Calculated properties

Cu1 Nb6 P2 [P6̄2m] / MS-PBEl / formation energy from the elements: -0.44 eV/atom
ordered Hf₀.₄Zr₀.₆Se₂ [C2/m] / r²SCAN+D3(BJ) / formation energy from the elements: -1.57 eV/atom
Al6 Nb4 Rh1 Ru1 [P3̄m1] / SCAN / formation energy from the elements: -0.66 eV/atom
Sc6TeS4 [C2/m] / r²SCAN / formation energy from the elements: -1.77 eV/atom
Magnéli phase Ti₆O₁₁ [P1̄] / HSE06 (remark: doubtful: it includes the strain energy of another functional's geometry) / formation energy from the elements: -3.16 eV/atom; vs observed: formation enthalpy -5248.1 kJ/mol, or -3.1996 eV/atom (298 K)
F14 In2 Lu3 Sc1 [Imm2] / PBEsol / formation energy from the elements: -3.53 eV/atom
Au2 Pd1 Zn3 Zr3 [P6̄2m] / PBEsol / formation energy from the elements: -0.53 eV/atom
Ag1 Au1 In1 Pd1 [I4̄m2] / PBEsol / formation energy from the elements: -0.28 eV/atom